DFT results

[PBE0-D3(BJ)//ωB97X-D3(BJ)] gas-phase abstraction Ir(EtCp)(cod) + CH3 → Ir(cyclo[CH2CH2CHCHCH2CHCHCH])(EtCp) + CH4, cod: 1,5-cyclooctadiene (remark: the same calculation in ωB97M-V missed its lab check on activation energies): activation enthalpy at 298 K (from separated reactants, doublet path) = 19.2 kJ/mol
[r2SCAN-D4//ωB97X-D3(BJ)] gas-phase reaction Hf(N(CH3)2)4 + cyclo[NHSiH2NHSiH2] → Hf(cyclo[NSiH2NHSiH2])(N(CH3)2)3 + HN(CH3)2, second reactant: a molecular model of a silazane ring of two Si; surface modeled: silicon nitride (remark: not checked against measurements; a structure keeps a stray imaginary mode): activation enthalpy at 298 K (from separated reactants, singlet path) = -14.8 kJ/mol
[CCSD(T)//ωB97X-D3(BJ)] gas-phase formation of VO(CH3)Cl2 and Al(CH3)2Cl from VOCl3 and Al(CH3)3 via ligand exchange (remark: not checked against measurements; its basis overbinds saddles with such heavy atoms, so the barrier is probably too low): activation enthalpy at 298 K (from separated reactants, singlet path) = -24.5 kJ/mol
[r2SCAN-D4//PBE0-D3(BJ)] gas-phase reaction SiH3(nPr) → SiH4 + propene (remark: not checked against measurements): activation enthalpy at 298 K (one step) = 291.2 kJ/mol
[PBE0-D3(BJ)//ωB97X-D3(BJ)] gas-phase reaction HfI4 + C6H5OH → Hf(OC6H5)I3 + HI, second reactant: a molecular model of a phenolic hydroxyl; surface modeled: an oxidised carbon mask, or a resist (remark: not checked against measurements): activation enthalpy at 298 K (from separated reactants, singlet path) = 9.5 kJ/mol
[r2SCAN-D4//PBE0-D3(BJ)] gas-phase reaction Sn(tBu)Cl3 → SnHCl3 + Me2C=CH2 (remark: not checked against measurements): activation enthalpy at 298 K (one step) = 300.5 kJ/mol
[PBE0-D3(BJ)] gas-phase reaction SiH(NMe2)3 → Si(NMe2)2 + HNMe2 (remark: not checked against measurements): activation enthalpy at 298 K (one step) = 283.0 kJ/mol, activation entropy at 298 K and 1 bar (one step) = 6 J/(mol K)
[CCSD(T)//PBE0-D3(BJ)] the gas-phase reaction SnH3(NHtBu) → SnH2 + tBuNH2 (remark: not checked against measurements): activation enthalpy at 298 K (one step) = 190.7 kJ/mol
[PBE0-D3(BJ)//ωB97M-V] the gas-phase reaction PbEt4 → PbHEt3 + C2H4 (remark: not checked against measurements): activation enthalpy at 298 K (one step) = 268.3 kJ/mol
[rev-vdW-DF2//PBE0-D3(BJ)] gas-phase reaction Al(CH3CH(CH2)CH3)2F → AlH(CH3CH(CH2)CH3)F + CH3C(CH2)CH3 (remark: the same calculation in ωB97M-V missed its lab check on main-group barriers; the saddle lies below the separated products): activation enthalpy at 298 K (one step) = 94.5 kJ/mol
[r2SCAN-D4//ωB97X-D3(BJ)] reaction GeH4(g) + Si2H6(g) → GeH3SiH3(g) + SiH4(g) (remark: not checked against measurements): activation enthalpy at 298 K (from separated reactants, singlet path) = 280.2 kJ/mol
[ωB97M-V//PBE0-D3(BJ)] gas-phase reaction Si(NEt2)(OMe)3 → Si(NHEt)(OMe)3 + C2H4 (remark: not checked against measurements): activation enthalpy at 298 K (one step) = 285.0 kJ/mol, Gibbs energy of activation at 298 K and 1 bar (one step) = 287 kJ/mol, Gibbs energy of activation at 500 K and 1 bar (one step) = 288 kJ/mol, Gibbs energy of activation at 700 K and 1 bar (one step) = 288 kJ/mol
[ωB97M(2)//PBE0-D3(BJ)] gas-phase reaction Ca(dmap)2 + H2O → Ca(OH)(dmap) + Hdmap, dmap: 1-dimethylamino-2-propoxo (remark: not checked against measurements; the saddle lies below the separated products; the reactants first form a complex; the barrier from the reactants' complex may be much higher): activation enthalpy at 298 K (one step, from separated reactants) = -93.9 kJ/mol
[optB88-vdW//PBE0-D3(BJ)] gas-phase reaction Zn(C2H5)Br → ZnHBr + C2H4 (remark: the same calculation in ωB97M-V missed its lab check on main-group barriers): activation enthalpy at 298 K (one step) = 206.9 kJ/mol
[PBE0-D3(BJ)//ωB97X-D3(BJ)] gas-phase reaction of Co(CO)2(NO) with CH3CH2I giving the oxidative-addition product Co(C2H5)I(CO)2(NO) (remark: the same calculation in ωB97M-V missed its lab check on activation energies; spin-contaminated; backside and radical paths weren't searched): activation enthalpy at 298 K (from separated reactants, singlet path) = 55.6 kJ/mol
[CCSD(T)//PBE0-D3(BJ)] gas-phase reaction Hacac → CH3CCC(CH3)O + H2O, Hacac: acetylacetone (enol) (remark: the same calculation in ωB97M-V missed its lab check on main-group barriers): activation enthalpy at 298 K (one step) = 367.5 kJ/mol
[ωB97M-V//ωB97X-D3(BJ)] reaction TaF5(g) + SiHCl3(g) → Ta(SiCl3)F4(g) + HF(g) (remark: not checked against measurements; the saddle lies below the separated products): activation enthalpy at 298 K (from separated reactants, singlet path) = 174.9 kJ/mol
[PW6B95-D3(BJ)//ωB97X-D3(BJ)] the gas-phase protolysis Rh(C2H4)2(acac) + HCl → Rh(C2H4)2Cl + Hacac, Hacac: acetylacetone (enol), acac: acetylacetonate (remark: the same calculation in ωB97M-V missed its lab check on activation energies; the saddle lies below the separated products): activation enthalpy at 298 K (from separated reactants, singlet path) = 24.2 kJ/mol
[CCSD(T)//PBE0-D3(BJ)] gas-phase reaction CH2CCHC(CH2)OH → CH2CCHCCH + H2O (remark: the same calculation in ωB97M-V missed its lab check on main-group barriers): activation enthalpy at 298 K (one step) = 299.3 kJ/mol
[ωB97M-V//PBE0-D3(BJ)] gas-phase reaction AlH2(MeCp) → AlH3 + cyclo[C(CH2)CHCHCHCH] (remark: this method missed its lab check on main-group barriers; the saddle lies below the separated products; a bond opens before this saddle, over an unknown barrier): activation enthalpy at 298 K (one step) = 199.6 kJ/mol
[ωB97M(2)//PBE0-D3(BJ)] gas-phase reaction V(NEt2)4 → V(NHEt)(NEt2)3 + C2H4 (remark: not checked against measurements): activation enthalpy at 298 K (one step) = 263.8 kJ/mol
[r2SCAN-D4//ωB97X-D3(BJ)] gas-phase abstraction Pt(CH3)3Cp + H → Pt(CH2)(CH3)2Cp + H2 (remark: the same calculation in ωB97M-V missed its lab check on activation energies): activation enthalpy at 298 K (from separated reactants, doublet path) = -2.2 kJ/mol
[r2SCAN-D4//ωB97X-D3(BJ)] gas-phase reaction SiCl3(CH2CH2CH3) + cyclo[OSiH2OSiH2OSiH2OSiH2] → SiCl2(CH2CH2CH3)(OSiH2OSiH2OSiH2OSiH2Cl), second reactant: a molecular model of a siloxane ring of four Si; surface modeled: silica (remark: not checked against measurements; part of the path wasn't followed, so the barrier may be higher): activation enthalpy at 298 K (from separated reactants, singlet path) = 110.3 kJ/mol
[r2SCAN-D4//PBE0-D3(BJ)] gas-phase reaction ZnMe2 + H2O → ZnMe(OH) + CH4 (remark: not checked against measurements; the barrier from the reactants' complex may be much higher): activation enthalpy at 298 K (one step, from separated reactants) = 63.0 kJ/mol